Calculated properties

- cubic Sr2NiWO6 in Fm-3m: DFT-r2SCAN E$_{form}$ -2.65 eV per atom
- ZrSnSe$_4$, sheet: PW91 density of states within about 0.2 eV of the Fermi energy 0.200 states/eV per atom
- ThCo$_2$Sn$_2$ in P4/nmm, without spin polarization: rVV10 (remark: doubtful: it includes the strain energy of another functional's geometry) E − E(FM start) 30.12 meV per Co atom
- Ca$_2$Pd$_2$Ge in Fdd2, +1% biaxial strain parallel to (100): DFT-PBEsol volume per atom 21.2 Å³/atom
- rock-salt NbC in Fm-3m, at 1.5 GPa: DFT-PBEsol a 4.440 Å, mass density 7.959 g cm⁻³, mean nearest-neighbor separation 2.220 Å, smallest first-neighbour distance of niobium 2.220 Å, maximum first-shell Nb–neighbour separation r$_{max}$ 2.220 Å, ΔV/V -0.463 %; vs experimental value: NbC (face-centred cubic, Fm-3m) at ambient pressure: density = 7.8 g/cm³; NbC (fcc, Fm-3m) at ambient pressure: a = 4.47 Å (298 K)
- Sc2InN3 in C2/m, +5.4% shear strain between [010] and [001]: DFT-HSE06 calculated bandgap energy 2.47 eV
- AuCdSn2 in P-3m1: DFT-PBE density of states within about 0.4 eV of the Fermi energy 0.371 states/eV per atom
- Cd$_2$ZnSTe$_2$ in P3m1: RPBE volume per atom 32.2 Å³/atom